Q: What does r2SCAN give for TaVO5 (space group P-1)?
A: The density is 6.677 g/cm³, the mean distance to the nearest neighbour is 1.799 Å, the lattice constant a is 4.768 Å, the lattice constant b is 5.410 Å, the lattice constant c is 6.557 Å and the mean distance from Ta to its 6 nearest neighbours is 2.004 Å.

Task: estimate the r2SCAN result for SrRuO3 (space group P63/mmc).
Answer: density 6.212 g/cm³, mean distance to the nearest neighbour 2.141 Å, lattice constant a 5.597 Å, lattice constant c 9.327 Å and mean distance from Sr to its 12 nearest neighbours 2.822 Å
Experiment gives SrRuO3 (orthorhombic, Pnma) a density of 6.484 g/cm³.

Q: What does r2SCAN give for Mn2Co3PtNi2 (space group Cmmm)?
A: The density is 10.20 g/cm³, the mean distance to the nearest neighbour is 2.544 Å, the lattice constant a is 7.306 Å, the lattice constant b is 7.398 Å, the lattice constant c is 3.611 Å and the mean distance from Mn to its 12 nearest neighbours is 2.584 Å.

Q: What does PBEsol give for Mg3Zr2TaZn3Sn3 (space group P-1)?
A: The density is 7.336 g/cm³, the mean distance to the nearest neighbour is 2.924 Å, the lattice constant a is 5.902 Å, the lattice constant b is 5.936 Å, the lattice constant c is 7.295 Å and the mean distance from Zr to its 12 nearest neighbours is 2.989 Å.

Q: What does PBEsol give for SrCe2Au6Ge6 (space group Fmmm)?
A: The density is 10.85 g/cm³, the mean distance to the nearest neighbour is 2.684 Å, the lattice constant a is 6.244 Å, the lattice constant b is 10.41 Å, the lattice constant c is 18.71 Å and the mean distance from Ce to its 16 nearest neighbours is 3.374 Å.

Q: What does r2SCAN give for Hf2TiSiGe (space group Pmc2_1)?
A: The density is 9.596 g/cm³, the mean distance to the nearest neighbour is 2.605 Å, the lattice constant a is 3.727 Å, the lattice constant b is 6.857 Å, the lattice constant c is 6.847 Å and the mean distance from Si to its 9 nearest neighbours is 2.701 Å.

Task: estimate the PBEsol result for BaCa3Zn4Sn4 (space group Cm).
Answer: density 5.608 g/cm³, mean distance to the nearest neighbour 2.857 Å, lattice constant a 17.56 Å, lattice constant b 4.674 Å, lattice constant c 8.069 Å and β of the conventional cell 117.3 °

Q: What does r2SCAN give for Pt2BiSbSe2 (space group Pm)?
A: The density is 10.47 g/cm³, the mean distance to the nearest neighbour is 2.633 Å, the mean distance from Sb to its 4 nearest neighbours is 2.670 Å and the mean distance from Bi to its 4 nearest neighbours is 2.755 Å.

Task: estimate the r²SCAN+D3(BJ) result for Zr3TiTe12 (space group Cm).
Answer: density 6.658 g/cm³, mean distance to the nearest neighbour 2.861 Å, lattice constant a 11.77 Å, lattice constant b 7.801 Å, lattice constant c 11.03 Å and β of the conventional cell 114.1 °

Q: What does PBEsol give for InFe3Ir4O14 (space group R-3m) (remark: not the ground state)?
A: The density is 9.107 g/cm³, the mean distance to the nearest neighbour is 1.989 Å, the lattice constant a is 6.888 Å, the lattice constant c is 16.98 Å, the mean distance from In to its 8 nearest neighbours is 2.319 Å and the mean distance from Fe to its 8 nearest neighbours is 2.237 Å.

Task: estimate the r2SCAN result for HgIn2PbICl3 (space group Cm).
Answer: density 5.629 g/cm³, mean distance to the nearest neighbour 3.038 Å, lattice constant a 13.12 Å, lattice constant b 4.397 Å, lattice constant c 9.591 Å and β of the conventional cell 111.8 °

Task: estimate the r2SCAN result for TiCr3CuTe8 (space group R3m).
Answer: density 6.211 g/cm³, mean distance to the nearest neighbour 2.640 Å, lattice constant a 7.953 Å, lattice constant c 18.86 Å, mean distance from Ti to its 6 nearest neighbours 2.776 Å and mean distance from Cr to its 6 nearest neighbours 2.738 Å